Computed values

AM05 run on LuCuP2 [P4/nmm] finished: mean density of states in a window of roughly ±0.2 eV centred on EF = 0.201 states/eV per atom
DFT (LDA) run on Co₃Ti₅ [P4/mmm], external pressure of 12 GPa finished: mean density of states in a window of roughly ±0.2 eV centred on EF = 0.954 states/eV per atom
DFT-PBEsol run on Fe₁₃Ge₃ [Pm3̄m] finished: length of lattice vector a = 5.627 angstrom, calculated density = 8.798 g/cm³, average nearest-neighbor distance = 2.425 angstrom, shortest center-to-vertex distance in the Fe coordination polyhedron = 2.414 angstrom, first-shell Fe bond distance (max.) = 2.459 angstrom; vs experiment: a = 5.763 Å
rev-vdW-DF2 run on Sn3SiS4Se4 [P2/m], +1.5% biaxial strain in the (100) plane, other dimensions held finished: calculated min. direct gap = 0.783 eV
TM run on ScGeNO₂ [Imma] finished: effective mass of electrons = 0.98 m_0
PET-OMat-S (machine-learned potential) run on Ni₃IrZr₂ [R3̄m] finished: lowest zone-centre optic mode frequency (negative when imaginary) = 58.21 cm^-1
SG4 run on Ga₂AlAg₃S₆ [P31c], ε_[112̄0] = +2.4%, uniaxial (remark: doubtful: the result may have an error that comes from the set-up or the analysis) finished: effective mass of electrons = 0.39 m_0
DFT-PBEsol run on TiCs₃F₆ [I4/mmm] finished: calculated bandgap energy = 0.00 eV
PBEsol+DMFT run on InPt₄Fe₃ [Pmmm] finished: max. long-lived d moment (PM state) = 2.641 μB, maximum instantaneous local moment of a d shell = 2.832 μB
MS2 run on iron monosilicide [P6/mmm] finished: mean density of states in a window of roughly ±0.2 eV centred on EF = 0.533 states/eV per atom, near-EF spin polarization = -43.12 %, largest local magnetic moment (spin contribution) = 1.393 μB
DFT-HSE06 run on α′-digallium trisulfide [Cc], shear strain of +2.25% between the [001] and [010] directions finished: average nearest-neighbor distance = 2.245 angstrom, shortest center-to-vertex distance in the S coordination polyhedron = 2.198 angstrom, first-shell S bond distance (max.) = 2.340 angstrom
DFT (LDA) run on ZnIn2CdF6 [P4/mmm], at 3 GPa finished: V/N = 14.2 Å^3/atom
DFT-HSE06 run on ThNa₂P₂ [P3̄m1] finished: C33 = 65.05 GPa, C44 = 31.80 GPa, Poisson's ratio (Hill) = 0.230, aggregate compressional wave velocity VP = 4.550 km/s, polycrystalline transverse sound velocity = 2.693 km/s, θD^el = 306.1 K
DFT-PBEsol run on Ga₂Au₂Pd₃ [C2/m], ε_[001] = -2%, uniaxial (remark: doubtful: the cells may differ in a second way, such as a distortion that only some of them made, so their differences needn't come from the stated change) finished: V/N = 15.6 Å^3/atom
DFT-r2SCAN run on HgV₃N₂ [P6₃/mmc] finished: E_f = -0.81 eV/atom
DFT-HSE06 run on Pd₁₂Hf₂TiSc [I4/mmm], under uniaxial strain of -1.5% in the [100] direction, other dimensions fixed finished: calculated bandgap energy = 0.00 eV